| compound | system | functional | remark | electric quadrupole coupling constant C_Q of the O-17 nucleus [MHz] |
|---|---|---|---|---|
| amorphous InGaZnO4 | O atom (bonded to 1 In and 2 Ga; 3.93 Å from the defect) at an O vacancy holding two H (charge +2; as one H on metal and a hydroxyl; the missing O was bonded to 2 In and 1 Zn; nearest metals In at 2.0 Å, In at 2.3 Å, Zn at 2.7 Å, Ga at 3.4 Å and Ga at 3.6 Å) | HSE06 on r²SCAN geometries | such values missed their lab check; a learned potential made the glass; the structure isn't a minimum in HSE06 | 4.37 |